{"formula": "β-Si3N4(0001) with NH2 and NH coverages of 6.0 and 6.0 nm⁻²", "case": "etch step (*N)2(*NH)Zr(NH2) + HCl(g) → (*N)2(*NH)ZrCl + NH3(g) (HCl replacing NH2; Zr in place of the reacting Si atom; the site also has a dative bond to *NH), 1.50 nm² cell", "xc": "HSE06-D3(BJ)//r2SCAN+rVV10 with a ωB97M-V cluster correction", "remark": "r2SCAN+rVV10 missed its lab check on barriers; a barrierless path may exist; a higher saddle may lie on the way; the saddle covers only a later part of the step; the saddle covers only part of the step; the saddle may be that of another motion", "reverse barrier height measured from the adsorbed product state [eV]": 0.28}